Simulation summary

[AM05] ordered Hf0.25Ti0.75 (P4/mmm), applied [110]–[001] shear of +2.25%: density of states within about 0.2 eV of the Fermi level = 1.698 states/eV per atom, energy relative to the unstrained cell = 1.732 meV/atom, shear stress = 1.367 GPa
[PBE] ZrSi3C2Ge2 (P3m1): density of states within about 0.2 eV of the Fermi level = 0.336 states/eV per atom
[PBEsol] IrCoAl2 (P4/mmm): density of states within about 0.2 eV of the Fermi level = 0.314 states/eV per atom, mean Fermi velocity = 3.927 10⁵ m/s, spin polarisation near the Fermi level = 14.64 %, largest spin moment on one atom = 0.245 μB
[r²SCAN] WP (P-6m2), uniaxial [11-20] strain of -1%: density of states within about 0.2 eV of the Fermi level = 0.364 states/eV per atom, mean Fermi velocity = 7.013 10⁵ m/s